When the gas-phase reaction Sn(OEt)4 → Sn(OH)(OEt)3 + C2H4 is calculated with r²SCAN-D4//PBE0-D3(BJ) (remark: not checked against measurements), the reaction enthalpy at 298 K is 64.1 kJ/mol.

We ran ωB97M(2)//PBE0-D3(BJ) on the gas-phase reaction BCl2(OEt) → BCl2(OH) + C2H4 (remark: not checked against measurements) and found that its reaction enthalpy at 298 K is 65.6 kJ/mol.

When the gas-phase reaction Nb(N(CH3)2)5 → NbH(N(CH3)2)4 + CH3NCH2 is calculated with PBE0-D3(BJ) (remark: not checked against measurements), the reaction enthalpy at 298 K is 158.4 kJ/mol and the reaction entropy at 298 K and 1 bar is 204 J/(mol K).

When the exchange reaction TaBr5(g) + Al(C2H5)3(g) → Ta(C2H5)Br4(g) + Al(C2H5)2Br(g) is calculated with ωB97M-V//ωB97X-D3(BJ) (remark: not checked against measurements), the reaction enthalpy at 298 K is -62.3 kJ/mol, the Gibbs energy of reaction at 100 °C and 1 bar is -66.2 kJ/mol, the Gibbs energy of reaction at 200 °C and 1 bar is -67.6 kJ/mol, the Gibbs energy of reaction at 300 °C and 1 bar is -69.0 kJ/mol and the Gibbs energy of reaction at 400 °C and 1 bar is -70.5 kJ/mol.

We ran PW6B95-D3(BJ)//ωB97X-D3(BJ) on the gas-phase reaction MoO2Br2 + Si(OH)3(Si(OH)3) → Mo(OSi(OH)3)2Br2 (second reactant: a molecular model of an oxygen vacancy, which is an Si-Si bond; surface modeled: silica) (remark: not checked against measurements; the new group bends back onto the metal, which a surface may not allow) and found that its reaction enthalpy at 298 K is -303.9 kJ/mol.

We ran ωB97M-V//PBE0-D3(BJ) on the gas-phase reaction cyclo[C(CH3)CH2CH2CH2CH2CH] → cyclo[C(CH3)CCHCH2CH2CH2] + H2 (remark: not checked against measurements) and found that its reaction enthalpy at 298 K is 295.7 kJ/mol.

When the gas-phase reaction WO2Cl → WOCl + O is calculated with ωB97M-V//PBE0-D3(BJ) (remark: not checked against measurements), the reaction enthalpy at 298 K is 667.5 kJ/mol.

When the exchange reaction MoO2I2(g) + AlH3(g) → MoH(O)2I(g) + AlH2I(g) is calculated with ωB97M-V//ωB97X-D3(BJ) (remark: not checked against measurements), the reaction enthalpy at 298 K is -26.3 kJ/mol, the Gibbs energy of reaction at 100 °C and 1 bar is -36.2 kJ/mol, the Gibbs energy of reaction at 200 °C and 1 bar is -39.2 kJ/mol, the Gibbs energy of reaction at 300 °C and 1 bar is -42.2 kJ/mol and the Gibbs energy of reaction at 400 °C and 1 bar is -45.3 kJ/mol.

When the gas-phase reaction SiH3(NH2) → SiH2 + NH3 is calculated with ωB97M-V//PBE0-D3(BJ) (remark: not checked against measurements), the reaction enthalpy at 298 K is 265.4 kJ/mol, the Gibbs energy of reaction at 298 K and 1 bar is 225 kJ/mol, the Gibbs energy of reaction at 500 K and 1 bar is 198 kJ/mol and the Gibbs energy of reaction at 700 K and 1 bar is 171 kJ/mol.

We ran ωB97M-V//ωB97X-D3(BJ) on the formation of AlCl2 and CH3Cl from AlCl3 and CH3 via gas-phase abstraction and found that its reaction enthalpy at 298 K is 134.4 kJ/mol, its Gibbs energy of reaction at 100 °C and 1 bar is 128.8 kJ/mol, its Gibbs energy of reaction at 200 °C and 1 bar is 127.8 kJ/mol, its Gibbs energy of reaction at 300 °C and 1 bar is 127.0 kJ/mol and its Gibbs energy of reaction at 400 °C and 1 bar is 126.5 kJ/mol.

We ran PBE0-D3(BJ)//ωB97X-D3(BJ) on the gas-phase conversion of SiH2Cl2 to SiHCl2OCH(CH3)2 via protonolysis by CH3CH(CH3)OH with release of H2 and found that its reaction enthalpy at 298 K is -104.5 kJ/mol.

We ran RPBE//PBE0-D3(BJ) on the gas-phase reaction Al(CH3)ClI → AlCl + CH3I (remark: not checked against measurements) and found that its reaction enthalpy at 298 K is 229.2 kJ/mol.

When the gas-phase reaction SiBr4 → SiBr3 + Br is calculated with r²SCAN-D4//PBE0-D3(BJ), the reaction enthalpy at 298 K is 351.8 kJ/mol.

When the gas-phase reaction WOI3 → WOI2 + I is calculated with optB88-vdW//PBE0-D3(BJ) (remark: not checked against measurements), the reaction enthalpy at 298 K is 258.8 kJ/mol.

We ran r²SCAN-D4//PBE0-D3(BJ) on the gas-phase reaction In(OEt)3 + H2S → In(OEt)2(SH) + EtOH (remark: not checked against measurements) and found that its reaction enthalpy at 298 K is -58.5 kJ/mol.

When the gas-phase ligand exchange Mo(CH2CHCH2)Cp(CO)2 + Zn(C2H5)2 → Mo(C2H5)Cp(CO)2 + Zn(CH2CHCH2)(C2H5) is calculated with r²SCAN-D4//ωB97X-D3(BJ) (remark: not checked against measurements), the reaction enthalpy at 298 K is 98.0 kJ/mol.

We ran ωB97M-V//ωB97X-D3(BJ) on the gas-phase reaction Hf(CH3)2Cp2 + Si(NH2)4 → Hf(NHSi(NH2)3)(CH3)Cp2 + CH4 (second reactant: a molecular model of an amino group; surface modeled: silicon nitride) (remark: not checked against measurements) and found that its reaction enthalpy at 298 K is -114.8 kJ/mol, its Gibbs energy of reaction at 100 °C and 1 bar is -99.3 kJ/mol, its Gibbs energy of reaction at 200 °C and 1 bar is -94.1 kJ/mol, its Gibbs energy of reaction at 300 °C and 1 bar is -88.6 kJ/mol and its Gibbs energy of reaction at 400 °C and 1 bar is -82.8 kJ/mol.

When the exchange reaction Si(OCH3)4(g) + Al(CH3)3(g) → Si(CH3)(OCH3)3(g) + Al(CH3O)(CH3)2(g) is calculated with r²SCAN-D4//ωB97X-D3(BJ) (remark: not checked against measurements), the reaction enthalpy at 298 K is -30.8 kJ/mol.

We ran PW6B95-D3(BJ)//ωB97X-D3(BJ) on OsO4 + HCHO → OsO2(HCOO)(OH) (addition, gas phase) (remark: not checked against measurements) and found that its reaction enthalpy at 298 K is -157.7 kJ/mol.

We ran ωB97M-V//ωB97X-D3(BJ) on the gas-phase reaction MoCl5 + HOSiH2OSiH2OH → Mo(OSiH2OSiH2OH)Cl4 + HCl (second reactant: a molecular model of a pair of neighbouring silanols; surface modeled: silica) (remark: not checked against measurements; the new group bends back onto the metal, which a surface may not allow) and found that its reaction enthalpy at 298 K is -74.0 kJ/mol, its Gibbs energy of reaction at 100 °C and 1 bar is -49.7 kJ/mol, its Gibbs energy of reaction at 200 °C and 1 bar is -43.8 kJ/mol, its Gibbs energy of reaction at 300 °C and 1 bar is -38.1 kJ/mol and its Gibbs energy of reaction at 400 °C and 1 bar is -32.6 kJ/mol.

We ran CCSD(T)//PBE0-D3(BJ) on the gas-phase reaction Al(C2H5)2I → Al(C2H5) + CH3CH2I (remark: not checked against measurements) and found that its reaction enthalpy at 298 K is 294.5 kJ/mol.

We ran ωB97M(2)//PBE0-D3(BJ) on the gas-phase reaction ZrCl3(NiPr2) → ZrHCl3 + iPrN=CMe2 (remark: not checked against measurements) and found that its reaction enthalpy at 298 K is 226.2 kJ/mol.

We ran ωB97M(2)//PBE0-D3(BJ) on the gas-phase reaction SiF3(NEtMe) → SiF3(NHMe) + C2H4 (remark: not checked against measurements) and found that its reaction enthalpy at 298 K is 79.3 kJ/mol.

When the gas-phase reaction AlH2(OH) → AlH + H2O is calculated with ωB97M-V//PBE0-D3(BJ) (remark: not checked against measurements), the reaction enthalpy at 298 K is 248.4 kJ/mol, the Gibbs energy of reaction at 298 K and 1 bar is 211 kJ/mol, the Gibbs energy of reaction at 500 K and 1 bar is 187 kJ/mol and the Gibbs energy of reaction at 700 K and 1 bar is 162 kJ/mol.